{"formula": "Ni3Sb on GaAs(001)", "xc": "r²SCAN", "interfacial energy [J/m²]": 0.95}
{"formula": "Er deposited on GaP(100)", "xc": "r²SCAN", "interfacial energy [J/m²]": -3.62}